DFT results

[DFT (PBEsol)] MnS (R-3m, No. 166), (0001) plane strained biaxially by -0.8%: largest spin moment on one atom = 4.023 μB, energy relative to the unstrained cell = 1.049 meV/atom, mean in-plane stress, positive in tension = -1.148 GPa [expt.: unstrained MnS (α, Fm-3m): ordered moment = 5 μB (for Mn, low temperature, neutron diffraction)]
[LAK] B2 CoAl (Pm-3m) (remark: doubtful): largest spin moment on one atom = 0.138 μB
[PBE+U] BaCo₄InO₇ (Cmc2₁, No. 36): largest spin moment on one atom = 2.910 μB
[r2SCAN meta-GGA] Ba₂NiSeO₆ (Fm-3m, No. 225): largest spin moment on one atom = 1.660 μB
[r²SCAN+rVV10] H₂FeO₂, nanosheet, in-plane strain: +0.5%, biaxial: largest spin moment on one atom = 3.677 μB
[r2SCAN meta-GGA] Na₂CuVF₆ (P2₁/c, No. 14): largest spin moment on one atom = 1.870 μB
[r2SCAN meta-GGA] Ba₂VSi₂O₈ (P4bm, No. 100): largest spin moment on one atom = 1.020 μB
[DFT (PBE)] NaCoZr₂Cl₁₁ (C2/m, No. 12): largest spin moment on one atom = 2.494 μB, hole mass (harmonic mean over directions) = 7.172 m_e